{"formula": "silver gallium selenide", "sg": "No. 115", "case": "Zn incorporated on the Ga sublattice, 1 in 8", "xc": "r²SCAN", "unit-cell parameter a [angstrom]": 3.956, "c lattice constant [angstrom]": 6.320, "average distance from the dopant site to its 4 nearest neighbors [angstrom]": 2.462, "relative variation of the volume per atom [%]": -0.277}
{"formula": "Ni2Sn", "sg": "No. 194", "case": "Al incorporated on the Ni sublattice (11-fold site), 1 in 24", "xc": "r²SCAN", "unit-cell parameter a [angstrom]": 4.267, "c lattice constant [angstrom]": 5.255, "average distance from the dopant site to its 11 nearest neighbors [angstrom]": 2.650, "relative variation of the volume per atom [%]": 1.604}